1. Ca₄Fe₉O₁₇ (C2): r²SCAN+rVV10 max. atomic moment 3.82 μ_B, magnetisation μ_0M 0.47 T, modulus of the electron spin polarization P(E_F) 100 %, energy change from FM to the most stable non-FM ordering -155 meV per magnetic atom
2. CsCrN₂ (Fd3̄m): r²SCAN max. atomic moment 0.99 μ_B, magnetisation μ_0M 0.17 T, modulus of the electron spin polarization P(E_F) 83 %, energy change from FM to the most stable non-FM ordering 30 meV per magnetic atom
3. HoFe₂Al (Pmma): r²SCAN (remark: 4f moments left out; the magnetic order is undecided) max. atomic moment 2.47 μ_B, magnetisation μ_0M 0.72 T, modulus of the electron spin polarization P(E_F) 11 %, energy change from FM to the most stable non-FM ordering 3 meV per magnetic atom
4. Ba₂CrNbO₆ (P6₃/mmc): r²SCAN+U max. atomic moment 2.33 μ_B, magnetisation μ_0M 0.00 T, energy change from FM to the most stable non-FM ordering -61 meV per magnetic atom
5. MgMnN₂ (R3̄m): r²SCAN max. atomic moment 2.56 μ_B, magnetisation μ_0M 0.00 T, energy change from FM to the most stable non-FM ordering -38 meV per magnetic atom
6. NbFeSi (Pnma): r²SCAN+rVV10 max. atomic moment 2.31 μ_B, magnetisation μ_0M 0.00 T, modulus of the electron spin polarization P(E_F) 0.00 %, energy change from FM to the most stable non-FM ordering -69 meV per magnetic atom
7. elpasolite Rb₂NaCrF₆: r²SCAN+U (remark: the magnetic order is undecided) max. atomic moment 2.41 μ_B, magnetisation μ_0M 0.24 T, energy change from FM to the most stable non-FM ordering 0.0 meV per magnetic atom
8. BaCuO2(O2) (P-1): r²SCAN+U max. atomic moment 0.33 μ_B, magnetisation μ_0M 0.00 T
9. Sc3CoSi3 (C2/m): r²SCAN (remark: the magnetic order is undecided) max. atomic moment 0.70 μ_B, magnetisation μ_0M 0.00 T, modulus of the electron spin polarization P(E_F) 0.00 %, energy change from FM to the most stable non-FM ordering -2 meV per magnetic atom
10. Tb7Cu2Te2 (Imm2): HSE06 (remark: 4f moments left out; the magnetic order is undecided) max. atomic moment 0.11 μ_B, magnetisation μ_0M 0.06 T
11. Li₂CoGeO₄ (Pc): r²SCAN+U max. atomic moment 2.50 μ_B, magnetisation μ_0M 0.00 T, energy change from FM to the most stable non-FM ordering -2 meV per magnetic atom
12. Pd₅Au₃ (C222): r²SCAN (remark: the magnetic order is undecided) max. atomic moment 0.14 μ_B, magnetisation μ_0M 0.04 T, modulus of the electron spin polarization P(E_F) 34 %, energy change from FM to the most stable non-FM ordering 0.0 meV per magnetic atom